First-principles data

Compound & Space group & Method & Heat of formation [eV atom⁻¹] \\
\hline
Se$_{3}$I$_{2}$Br$_{2}$ & #2 & r²SCAN+rVV10 & 0.0 \\